Relaxed structures from a DFT study of interstitial O near the interface of HfSiO4 on Si(001)

They can include metastable forms and reference structures, such as a clean host or a free molecule. Learned potentials proposed many of the starting structures, and made any amorphous part.

A periodic cell (H8Hf38O177Si246, charge -2), relaxed in HSE06:
469
Lattice="10.8885 10.8885 0 -10.8885 10.8885 0 -1.2979 0.0441 32.6726" pbc="T T T"
O 1.204 3.939 0.098
O -1.557 12.255 0.139
O 1.192 14.816 0.104
O 3.6 17.709 0.108
O 3.665 6.816 0.184
O 9.243 12.325 0.173
Si 0.257 5.244 0.425
Si 5.586 10.271 0.394
Si 4.807 16.632 0.418
Si 4.861 5.744 0.484
Si -5.262 10.244 0.462
Si 0.247 16.106 0.468
Si -3.458 8.658 0.648
Si 7.399 8.675 0.614
Si -2.705 13.339 0.594
Si 8.102 13.404 0.635
Si 2.564 7.92 0.703
Si 10.338 11.238 0.716
Si 2.256 13.738 0.746
Si 2.545 18.814 0.724
Si 2.279 2.891 0.77
Si -0.472 11.201 0.796
Si -1.552 4.195 1.721
Si -4.367 12.125 1.748
Si 6.476 12.127 1.75
Si -1.549 15.048 1.735
Si -4.446 6.858 1.777
Si 6.472 6.88 1.808
Si 3.836 9.537 1.838
Si 3.849 4.14 1.932
Si -7.046 9.522 1.863
Si -1.715 9.57 1.932
Si 9.161 9.576 1.888
Si 3.831 15.014 1.889
Si 1.106 6.734 2.042
Si 1.037 1.417 2.06
Si 1.041 12.335 2.133
Si 1.101 17.615 2.062
Si -2.999 5.49 3.085
Si -5.673 13.56 3.148
Si 5.192 13.568 3.149
Si -2.985 16.372 3.092
Si -0.328 8.165 3.232
Si -8.419 10.883 3.236
Si 2.481 10.884 3.248
Si -0.34 19.066 3.218
Si -0.316 2.858 3.291
Si -5.763 8.139 3.277
Si 5.121 8.162 3.271
Si -3.042 10.919 3.305
Si 7.839 10.924 3.281
Si -0.313 13.766 3.34
Si 2.499 5.436 3.383
Si 2.503 16.307 3.378
Si -4.32 14.975 4.495
Si 6.563 14.973 4.489
Si -1.697 6.813 4.568
Si -4.398 9.527 4.625
Si 1.083 9.523 4.572
Si 6.493 9.536 4.62
Si -7.069 12.268 4.573
Si -1.669 12.32 4.619
Si 3.816 12.273 4.586
Si 9.217 12.32 4.597
Si -1.69 17.704 4.568
Si 1.075 20.413 4.565
Si 1.08 4.107 4.685
Si 3.82 6.835 4.69
Si 1.085 15.013 4.714
Si 3.82 17.707 4.691
Si -0.273 10.92 5.92
Si 10.609 10.923 5.912
Si -5.671 16.32 5.933
Si 5.218 16.313 5.939
Si 2.451 2.711 5.973
Si -0.315 5.488 5.965
Si -3.023 8.167 5.965
Si 2.423 8.2 5.989
Si 7.863 8.169 5.959
Si -5.748 10.907 5.967
Si 5.149 10.915 5.97
Si 2.449 13.6 5.988
Si -3.016 13.664 5.966
Si 7.872 13.661 5.956
Si -0.31 16.395 5.981
Si 2.419 19.083 5.98
Si -1.652 4.115 7.332
Si -4.359 6.798 7.34
Si 1.052 6.839 7.319
Si -7.108 9.558 7.339
Si -1.637 9.553 7.278
Si 3.787 9.564 7.343
Si 9.25 9.553 7.276
Si -9.812 12.245 7.324
Si 1.075 12.245 7.334
Si -4.376 12.282 7.301
Si 6.518 12.284 7.306
Si -7.064 14.985 7.292
Si -1.65 15.01 7.337
Si 3.826 14.983 7.301
Si -4.358 17.689 7.338
Si 1.054 17.738 7.333
Si 2.443 5.467 8.633
Si -3.006 10.905 8.636
Si 7.885 10.904 8.639
Si 2.444 16.357 8.639
Si -0.284 2.738 8.676
Si -3 5.459 8.718
Si -5.739 8.177 8.682
Si -0.294 8.206 8.667
Si 5.153 8.179 8.683
Si -8.462 10.906 8.713
Si 2.43 10.908 8.718
Si -5.72 13.639 8.668
Si -0.285 13.63 8.681
Si 5.171 13.637 8.674
Si -3 16.351 8.72
Si -0.295 19.102 8.676
Si -1.671 1.372 10.018
Si 1.106 4.11 10.008
Si -7.117 6.818 10.036
Si 3.772 6.818 10.032
Si -1.638 6.853 10.039
Si -4.351 9.549 10.02
Si 6.54 9.547 10.025
Si -7.07 12.289 10.025
Si -1.674 12.261 10.017
Si 3.818 12.29 10.033
Si 1.105 15.001 10.014
Si -1.637 17.741 10.045
Si -4.379 4.095 10.064
Si -9.827 9.535 10.061
Si 1.062 9.53 10.055
Si -4.38 14.983 10.062
Si -3.037 2.701 11.412
Si -5.751 5.474 11.401
Si -0.253 5.485 11.354
Si -8.467 8.167 11.426
Si -3.007 8.192 11.412
Si 2.423 8.169 11.422
Si -11.207 10.904 11.378
Si -5.708 10.924 11.372
Si -0.32 10.9 11.37
Si 5.182 10.924 11.375
Si -3.038 13.59 11.413
Si -8.397 13.672 11.379
Si 2.487 13.672 11.386
Si -5.75 16.363 11.4
Si -0.254 16.371 11.365
Si -3.006 19.078 11.419
Si -1.641 4.12 12.648
Si -9.789 12.28 12.628
Si 1.093 12.273 12.629
Si -7.057 9.559 12.708
Si 3.83 9.559 12.71
Si -1.641 15 12.658
Si -4.398 6.835 12.753
Si 1.07 6.8 12.803
Si -1.663 9.563 12.785
Si -4.405 12.244 12.831
Si 6.484 12.246 12.833
Si -7.058 15.013 12.819
Si 3.828 15.013 12.82
Si -4.397 17.717 12.76
Si 1.071 17.687 12.812
Si -1.661 20.45 12.789
Si -0.231 2.774 13.927
Si -0.242 13.641 13.939
Si -3.035 5.407 14.025
Si -8.445 10.937 13.99
Si 2.442 10.938 13.993
Si -3.036 16.284 14.037
Si -5.722 8.246 14.133
Si -0.324 8.17 14.132
Si 5.167 8.247 14.133
Si -0.322 19.06 14.142
Si 2.47 5.48 14.193
Si -3.049 10.865 14.198
Si 7.842 10.865 14.197
Si -5.73 13.64 14.232
Si 5.153 13.64 14.233
Si 2.469 16.362 14.202
Si -1.586 1.457 15.269
Si -1.596 12.329 15.299
Si 1.053 4.061 15.417
Si -1.803 6.832 15.406
Si -9.739 9.559 15.366
Si 1.143 9.554 15.359
Si 1.058 14.922 15.416
Si -1.801 17.714 15.412
Si -7.033 6.879 15.541
Si 3.854 6.878 15.537
Si -7.219 12.281 15.487
Si 3.665 12.284 15.495
Si -4.276 4.081 15.559
Si -4.27 14.952 15.577
Si -4.367 9.492 15.671
Si 6.523 9.492 15.673
Si -0.499 5.338 16.586
Si -11.027 11.078 16.553
Si -0.145 11.052 16.571
Si -0.497 16.198 16.568
Si -5.253 5.888 16.695
Si -5.26 16.765 16.688
Si -2.519 2.978 16.79
Si -8.157 8.542 16.812
Si 2.723 8.541 16.804
Si -5.995 10.795 16.806
Si 4.893 10.796 16.804
Si -2.518 13.844 16.84
Si -3.546 7.555 16.885
Si -8.887 13.331 16.865
Si 1.994 13.315 16.895
Si -3.557 18.431 16.879
O -1.519 4.216 17.221
O -1.521 15.098 17.225
O 0.898 12.124 17.286
O -9.993 12.152 17.289
O -7.046 9.653 17.482
O 3.837 9.652 17.474
H -0.888 10.308 17.617
H -0.903 21.226 17.585
O 0.273 6.251 17.673
O 0.305 17.09 17.652
O -2.666 2.06 18.094
H -5.634 5.514 18.078
O -5.535 11.701 18.097
O 5.348 11.7 18.096
H -5.642 16.402 18.073
O -2.641 12.958 18.164
O -8.833 8.235 18.261
O 2.044 8.251 18.258
O -8.546 13.849 18.352
O 2.319 13.825 18.384
O -3.211 7.557 18.485
O -3.242 18.421 18.483
Hf 0.57 7.232 19.328
Hf 0.587 18.065 19.297
O -7.737 11.54 19.608
O 3.157 11.534 19.619
Si -6.104 11.891 19.596
Si 4.783 11.892 19.597
O -11.197 11.34 19.828
O -0.97 19.46 19.765
O -0.968 8.603 19.89
Hf -7.689 9.436 19.94
Hf 3.19 9.426 19.894
O -0.31 11.368 19.899
Hf -2.042 1.73 19.96
O -1.066 5.902 20.01
O -6.736 7.743 20.029
O 4.161 7.734 19.983
Hf -9.362 13.005 20.007
O -1.06 16.787 20.013
O -0.112 3.269 20.15
Hf -2.046 12.617 20.059
Hf 1.511 12.983 20.071
O -5.805 13.341 20.208
O 5.088 13.349 20.198
O -0.112 14.158 20.195
O -6.554 15.933 20.195
O 4.361 15.956 20.245
O 1.957 6.289 20.28
O -9.62 9.212 20.342
O 1.269 9.237 20.345
O -3.399 11.284 20.322
O 7.519 11.287 20.304
O 1.964 17.142 20.274
O -2.552 3.647 20.43
Hf -2.631 7.313 20.381
Hf -2.643 18.18 20.366
O -5.701 10.535 20.459
O 5.218 10.552 20.46
O -2.559 14.563 20.474
Si -0.227 20.735 20.506
Si -1.171 4.404 20.714
Si 3.536 6.387 20.663
Si -0.215 9.893 20.66
Si -1.166 15.296 20.743
Si 3.526 17.279 20.701
Si -6.632 14.527 20.993
Si 4.263 14.526 20.994
O -8.175 14.085 21.081
O 2.726 14.097 21.102
O -3.311 8.991 21.281
O 7.601 8.992 21.257
Si -4.285 10.359 21.446
Si 6.627 10.366 21.438
O -3.82 6.222 21.655
O -3.828 17.129 21.655
O -9.5 11.854 21.891
O 1.432 11.88 21.919
O 3.204 9.733 21.998
O -1.548 1.656 22.104
O -7.724 9.789 22.059
O -0.614 20.802 22.064
O 3.677 6.594 22.234
O -0.552 10.035 22.197
O -1.626 12.612 22.197
O -0.938 4.735 22.287
O -7.286 6.631 22.274
O -0.907 15.648 22.307
O -1.597 18.261 22.346
O -1.595 7.363 22.358
O -5.973 14.793 22.473
O 4.929 14.761 22.483
O -5.182 9.222 22.596
O 5.749 9.247 22.599
Si 2.672 11.136 22.7
Si -8.219 11.213 22.726
O -4.044 11.445 22.657
O 6.929 11.453 22.651
O 3.843 12.19 22.932
O -7.058 12.272 22.911
Si 8.031 12.55 23.122
Si -1.228 6.035 23.223
Hf -3.551 7.992 23.2
Si -2.933 12.504 23.2
Si -1.222 16.943 23.228
Hf -3.543 18.898 23.188
Hf -4.318 5.024 23.333
Hf 4.13 8.178 23.316
Hf -11.069 11.281 23.326
Hf -4.34 15.93 23.341
O -3.526 3.104 23.358
Hf -6.75 8.187 23.363
O -3.674 13.933 23.462
Hf -0.133 11.476 23.599
O -5.167 6.937 23.887
O 5.746 6.958 23.883
O 2.12 7.893 24.003
O -8.819 8.053 24.012
O 1.908 10.71 24.047
O -2.633 16.782 24.047
O -2.635 5.892 24.056
O -9.039 10.928 24.108
O 0.048 6.148 24.173
Hf -6.246 13.558 24.2
Hf 4.553 13.558 24.173
O 0.047 17.123 24.182
O 8.915 11.876 24.349
O -2.104 11.766 24.408
O -3.113 9.055 24.699
O 7.869 9.13 24.659
Si 1.359 6.753 24.88
Si 1.355 17.749 24.865
O -0.246 9.967 25.023
O -5.257 12.129 25.036
O 5.67 12.211 25.015
O -0.233 20.925 24.969
O 2.5 16.627 25.141
O -5.246 4.368 25.154
O 2.435 5.575 25.187
O 3.996 9.134 25.17
O -6.919 9.204 25.215
O 0.424 12.701 25.215
O -5.289 15.306 25.164
O 3.033 14.075 25.292
O -7.813 13.956 25.354
Hf 1.753 9.378 25.696
Hf -9.134 9.458 25.741
Hf 8.856 10.316 25.815
Hf -2.054 10.185 25.883
Si 2.523 15.35 26.141
Si 2.54 4.332 26.211
O 0.992 7.601 26.198
O 0.99 18.587 26.199
Si -4.935 11.954 26.589
Si 5.898 11.974 26.571
Si 4.513 9.231 26.701
Si -6.366 9.291 26.744
Si 0.455 12.101 26.698
O 1.048 15.357 26.828
O 1.084 4.216 26.935
O 1.443 10.872 26.925
O -3.429 11.484 26.877
O 7.445 11.587 26.908
O -1.067 1.177 26.961
O 5.105 10.677 27.04
O 5.604 8.111 27.112
O -5.274 8.167 27.138
O -5.851 10.755 27.133
O -1.04 11.7 27.136
Hf -5.205 4.404 27.195
O -9.709 10.638 27.231
Hf -5.212 15.319 27.213
O -5.166 13.396 27.264
O 5.61 13.367 27.303
O -1.97 8.884 27.377
O 3.565 15.513 27.407
O -1.97 20.061 27.433
O 3.129 9.096 27.511
O -7.308 15.491 27.46
O -7.748 9.135 27.558
O -3.294 4.701 27.725
O -3.337 15.792 27.698
Si -10.7 11.668 27.84
O 1.044 13.013 28.023
O -9.788 12.902 28.43
Hf 0.529 15.03 28.64
O -5.776 6.108 28.656
Si -5.155 7.61 28.682
Si 5.71 7.694 28.7
Hf -2.411 11.969 28.726
Hf 8.388 12.013 28.676
O -1.386 14.22 28.662
Hf 0.576 4.107 28.778
O 3.488 11.778 28.809
O -5.789 17.075 28.758
O -1.35 3.21 28.887
Si -2.505 8.814 28.882
Si -2.295 15.58 28.908
Si -2.475 19.804 28.939
Si -2.271 4.604 28.972
O -0.95 5.606 29.023
O -0.974 16.587 29.039
O -3.586 7.597 29.092
O -7.393 11.735 29.113
O -3.592 18.627 29.083
O -11.507 11.195 29.196
Si 2.173 12.563 29.209
O -3.174 10.202 29.294
O 7.821 10.31 29.488
O 1.599 5.721 29.635
O -6.067 8.508 29.648
O 4.809 8.667 29.592
Hf 3.21 9.884 29.595
Si -8.622 12.584 29.618
O -5.651 14.7 29.554
O 5.204 14.67 29.562
O 1.566 16.604 29.625
Hf 3.657 5.039 29.741
Hf -7.576 9.773 29.692
O 2.268 14.154 29.689
Hf 3.6 15.867 29.665
O 1.493 8.816 29.815
O -0.931 11.542 29.849
O -3.723 12.973 29.758
O 7.155 12.973 29.796
O -1.139 19.413 29.849
O -1.179 8.545 29.857
O -9.321 8.789 29.93
O -8.526 14.194 29.924
O -3.202 4.562 30.31
Hf 0.16 7.081 30.345
O 1.597 11.483 30.282
O -3.175 15.46 30.273
Si -4.368 3.407 30.427
Si -4.325 14.286 30.399
Hf 0.127 17.893 30.38
O -9.36 11.559 30.645
Hf 0.079 10.18 30.704
Hf -10.738 10.095 30.751
O 3.77 10.34 31.539
O 3.967 5.339 31.64
O -7.063 10.262 31.598
O 3.887 16.21 31.573
O -0.942 6.085 31.69
O -0.957 16.973 31.739
H 6.561 8.294 31.938
H -4.307 8.318 31.956
O 0.489 8.33 31.994
O -4.695 14.069 31.957
O 6.119 14.096 31.973
O -11.947 10.775 32.089
O 0.396 19.305 32.068
H 1.6 13.044 32.304
O -0.765 10.592 32.418
H -9.205 13.114 32.357
